Computed values

1. O8 P2 W1 (P$\bar{3}$m1, trigonal), two-dimensional crystal, thickness 1 layer: HSEsol CBM depth below vacuum 8.11 eV
2. Ge1 In2 S1 Te2 (110) surface (I4mm, tetragonal), 11.8 Å thick: HSE calculated band gap 0.00 eV
3. Zr2TiMnS6 (R3), neutral Zr vacancy (site 1 of 2), 30-atom cell, from the pure elements: PET-OMat-S (machine-learned potential) energy of formation 3.63 eV
4. Sr2ZnPBi (Cmc21), (110) surface, 8.5 Å film: LDA valence band maximum below the vacuum level 2.88 eV